First-principles data

[optB88-vdW//rev-vdW-DF2] AlH(CH3)2I(a) → AlH(CH3)I(a) + CH3(a), θ-CuAl2(001), Al termination (remark: the same calculation in rev-vdW-DF2 missed its lab check): energy barrier for the surface reaction from the adsorbed initial state = 0.70 eV
[RPBE//r2SCAN+rVV10] bare Cu(110) surface, reaction aniline → C6H6N* + H* (by C-H scission), 1.08 nm² supercell (remark: r2SCAN+rVV10 missed its lab check on barriers): activation energy from the adsorbed state = 1.13 eV, ΔE‡ relative to the separated reactants = 1.51 eV
[scalar-relativistic r2SCAN] an isolated pair of neutral As and Kr atoms, lowest electronic state found, spin-unrestricted: ⟨S²⟩(R = 0.7 Å) = 0.77, ⟨S²⟩(R = 0.8 Å) = 0.76, ⟨S²⟩(R = 0.9 Å) = 0.76, ⟨S²⟩(R = 1 Å) = 0.76, ⟨S²⟩(R = 1.1 Å) = 0.76, ⟨S²⟩(R = 1.2 Å) = 0.76
[hybrid DFT (HSE06)] m-phase ZrO2 (P21/c), Ge dopant at 3.12% of cation sites, non-charge-compensated O vacancies at 1.56% of O sites, stress-free, Zr31GeO63 SQS supercell, one configuration (remark: not checked against measurements): computed band gap Eg (counting any defect levels) = 3.57 eV
[r2SCAN-D4//ωB97X-D3(BJ)] the gas-phase reaction Mo(MeCp)(CO)2(NO) + Si(OH)(NH2)3 → Mo(OSi(NH2)3)(CO)2(NO) + MeCpH, second reactant: a molecular model of a silanol on nitride; surface modeled: silicon nitride; MeCpH: 1-methylcyclopentadiene (remark: not checked against measurements; the saddle lies below the separated products; another of the model's groups binds in the highest saddle, which may lie too low; part of the path wasn't followed, so the barrier may be higher): Δ‡H at 298 K (singlet PES, referenced to separated reactants) = 39.8 kJ/mol
[DFT (r2SCAN)] D513 Ni2Al3(11-20) with one adsorbed O atom per cell, 135 Å² surface cell (remark: not checked against measurements): fraction of reflected electrons with conserved in-plane wavevector = 0.73, interband share of electron reflection = 0.25
[HSE06 ΔSCF] In0.5Ga0.5As(110)–Al2O3 interface structure, As atom (bonded to 2 Ga at 2.49 Å and 2 In at 2.62 Å; 9.1 Å into the In0.5Ga0.5As from the interface) in a stack (remark: atoms' shifts narrowly missed their lab check; one small model of the interface; the alloy is an ordered stand-in): As 3d core-level shift with respect to the mean binding energy in the In0.5Ga0.5As interior = 0.01 eV
[DFT (r2SCAN)] cubic Al3Sc in Pm-3m, free-standing 0.92 nm diameter [100] nanowire, wire stoichiometry Al12Sc4, 16-atom 1D unit cell, axial current, 300 K, resolved by projection on spheres around the atoms (remark: very sensitive to the Fermi level): fraction of the ballistic conductance carried by undercoordinated atoms = 97.0 %